First-principles data

## Ba2Sr4Ca in C2/m
DFT (r2SCAN) results
ρ: 2.72 g/cm3

## monoclinic C4H12N2O13Si6 in #15
r2SCAN+rVV10 results
ρ: 2.12 g/cm3

## BaGeF4 in P4/nmm
r2SCAN+rVV10 results
ρ: 5.14 g/cm3

## orthorhombic TlCdZrF7 in #63
DFT (r2SCAN) results
ρ: 5.58 g/cm3

## orthorhombic CaPt5P2 in #71
DFT (r2SCAN) results
ρ: 13.5 g/cm3

## orthorhombic MnIr5Al6 in #65
DFT (r2SCAN) results
ρ: 12.3 g/cm3

## L12 triiron aluminide in #221
DFT (r2SCAN) results
ρ: 6.68 g/cm3
lab value: Fe3Al (Fm-3m): density 6.7 g/cm³

## AuBe5-type UPt5
DFT (r2SCAN) results
ρ: 19.3 g/cm3